Simulation summary

crystal  theory  remark  energy of the Ge interstitial or interstitialcy above the most stable state of Ge there [eV]
Ge diffusion within the Σ5 symmetric tilt grain boundary with (310) boundary plane and [001] tilt axis in fcc Au  DFT (PBEsol)  the same calculation in r2SCAN missed its lab check; may depend on the cell's width  0.33